| crystal | system | method | remark | log10(k_Eyring/s⁻¹) per bond at 80 °C with 1 mol/L etchant |
|---|---|---|---|---|
| F⁻-mediated splitting of Si(OSiH3)2Cl-OSiH3 (SiO2 model cluster) at its Si–O bond under aqueous conditions | 3 further explicit waters, etchant at 1 mol/L, associative path | r²SCAN-D4/SMD//B3LYP-D4 | this method missed its lab check; the change with temperature is unreliable; a lower path may exist | -1.1 |